{"compound": "alpha-quartz GeO2", "space_group": "P3121", "system": "Al on Ge's site next to N on O's site, charge +1, C1 symmetry, local vibrational mode: the 3rd highest of 5 found about its light atoms, in a phonon gap", "method": "PBEsol at r2SCAN's lattice", "remark": "its lab check passed, but had no case like this", "harmonic frequency [1/cm]": 405}
{"compound": "β-Si3N4", "space_group": "P63/m", "system": "magnesium–silicon complex (Mg_Si–Si_N), charge -1, C1 symmetry, local vibrational mode: the highest of 6, mostly of atoms other than the defect's Mg", "method": "r2SCAN", "remark": "the structure may be metastable in r2SCAN", "harmonic frequency [1/cm]": 1265, "mode wavenumber in the harmonic approximation (one N 1.94 Å from the defect's Mg labelled as ¹⁵N rather than ¹⁴N) [1/cm]": 1238}
{"compound": "OH-terminated α-cristobalite SiO2(101) with 4.9 single Si-OH groups per nm²", "system": "band of the N-H stretch of NH bonded to Hf and N (one mode per cell) at the reacting site after the step O-HfCl3* + Me2NNH2 → O-HfCl2(NHNMe2)* + HCl (earlier: HfCl4 binds at O-H and loses Cl as HCl), 1.6 nm² cell", "method": "PBEsol", "remark": "such values missed their lab check in r2SCAN+rVV10; the product may have lower forms", "harmonic vibrational frequency [1/cm]": 3405}
{"compound": "zinc-blende AlAs", "space_group": "F-43m", "system": "O on As's site next to interstitial H, charge +2, Cs symmetry, local vibrational mode: the 3rd highest of 7, a bend or wag of H across its bond to O", "method": "RPBE at r2SCAN's lattice", "harmonic mode frequency ω (64-site supercell, Brillouin zone sampled at one point) [1/cm]": 571}
{"compound": "bare Al(111) surface", "system": "band of the rock of CH3 bonded to C (4 modes per cell) at the reacting site after the step Ru(dmbd)(CO)3 → Ru(dmbd)(CO)2* + CO* (dmbd = 2,3-dimethylbutadiene), 1.1 nm² cell", "method": "r2SCAN+rVV10", "remark": "such values missed their lab check in r2SCAN+rVV10; the product may have lower forms", "intensity-weighted average harmonic wavenumber [1/cm]": 1020, "harmonic wavenumber after deuteration (H → D) [1/cm]": 837}
{"compound": "hydroxyl-terminated α-Al2O3(0001) (15.3 μ-OH/nm²)", "system": "band of the wag of CH2 bonded to two C (one mode per cell) at the reacting site after the step Ru(chd)(CO)3 → Ru(chd)(CO)2* + CO (chd = 1,3-cyclohexadiene), 1.4 nm² cell", "method": "rev-vdW-DF2", "remark": "such values missed their lab check in r2SCAN+rVV10; the product may have lower forms", "harmonic vibrational frequency [1/cm]": 1301}
{"compound": "amorphous InGaZnO4 with 6.9 OH/nm²", "system": "band of the Hf-O stretch of O bonded to Ga and Hf (mixed with the Ga-O stretch of O bonded to Ga and Hf; one mode per cell) at the reacting site after the step O-H* + HfCl4 → O-HfCl3* + HCl, 1.2 nm² cell", "method": "PBEsol", "remark": "such values missed their lab check in r2SCAN+rVV10; one small patch, and a learned potential made the glass; the product may have lower forms", "harmonic vibrational frequency [1/cm]": 817}
{"compound": "tungstenite (WS2)", "space_group": "P63/mmc", "system": "carbon–vacancy complex (C_S–V_W), 2H polytype, at the measured lattice, charge 0, C1 symmetry, local vibrational mode: the 6th highest of 6, mostly of atoms other than the defect's C, in a phonon gap", "method": "r2SCAN", "remark": "its lab check passed, but had no case like this", "harmonic frequency [1/cm]": 257, "harmonic frequency with ¹³C substituted for ¹²C at the defect C atom [1/cm]": 256}
{"compound": "monoclinic ZrO2", "system": "aluminum–nitrogen complex (Al_Zr–N_O), charge +3, at a 3-fold site of O, C1 symmetry, local vibrational mode: the 2nd highest of 2, an asymmetric O-N-O stretch", "method": "RPBE at r2SCAN's lattice", "remark": "its lab check passed, but had no case like this", "harmonic mode frequency ω (72-site supercell, Brillouin zone sampled at one point) [1/cm]": 952}
{"compound": "wurtzite GaN", "system": "silicon–fluorine complex (Si_Ga–F_i), charge 0, Cs symmetry, local vibrational mode: the 6th highest of 10 found about its light atoms, shared by the defect's F and Si, in a phonon gap", "method": "r2SCAN", "remark": "its lab check passed, but had no case like this; further local modes may be missing", "harmonic frequency [1/cm]": 447, "harmonic wavenumber for ²⁸Si → ³⁰Si isotopic substitution at the Si atom of the defect [1/cm]": 444}
{"compound": "cubic Y2O3", "system": "hafnium–hydrogen complex (Hf_Y–H_i), charge 0, C1 symmetry, local vibrational mode: the 3rd highest of 3", "method": "r2SCAN", "harmonic frequency [1/cm]": 942, "harmonic frequency with the defect's H replaced by D [1/cm]": 696}
{"compound": "bare Mo(110)", "system": "band of the bend of CH bonded to two C and two Mo (mixed with the C-C stretch of CH bonded to two C and two Mo; the 3rd highest in wavenumber of 7 such; 2 modes per cell) at the reacting site before the step C5H5* → C5H4* + H* (earlier: Cp is adsorbed alone), 1.1 nm² cell", "method": "PBEsol", "remark": "such values missed their lab check in r2SCAN+rVV10", "intensity-weighted average harmonic wavenumber [1/cm]": 1187}
{"compound": "bare Cu(111) surface", "system": "band of the Mo-Cl stretch of Cl bonded to Mo (one mode per cell) at the reacting site after the step MoO2Cl2 → MoO2Cl* + Cl*, 0.9 nm² cell", "method": "r2SCAN+rVV10", "remark": "such values missed their lab check in r2SCAN+rVV10; the product may have lower forms", "harmonic vibrational frequency [1/cm]": 420}
{"compound": "otherwise H-saturated Si(110) surface", "system": "band of the Si-H stretch of SiH bonded to Ge and two Si (one mode per cell) at the reacting site after the step SiH3CH3(g) → SiH2CH3* + H* (at two bonded surface atoms (bare Ge and bare Ge)), 1.3 nm² cell", "method": "PBEsol", "remark": "the product may have lower forms", "harmonic vibrational frequency [1/cm]": 2079}
{"compound": "sinoite (Si2N2O)", "system": "aluminum–carbon complex (Al_Si–C_N), charge 0, C1 symmetry, local vibrational mode: the only one, in a phonon gap", "method": "RPBE at r2SCAN's lattice", "remark": "its lab check passed, but had no case like this", "harmonic frequency [1/cm]": 845}
{"compound": "zinc-blende GaAs", "space_group": "F-43m", "system": "nitrogen–tin complex (N_As–Sn_Ga), charge -1, C3v symmetry, local vibrational mode: the only one, 2-fold degenerate", "method": "r2SCAN", "harmonic frequency [1/cm]": 606, "harmonic mode frequency ω (64-site supercell, Brillouin zone sampled at one point) [1/cm]": 575, "harmonic wavenumber after ¹⁴N → ¹⁵N isotopic substitution at the defect N atom [1/cm]": 587}